the gas-phase reaction Si2Cl6 + H2O → SiCl3(OH) + SiHCl3 was studied in CCSD(T)//PBE0-D3(BJ) (remark: not checked against measurements), where its reaction enthalpy at 298 K equals -112.1 kJ/mol.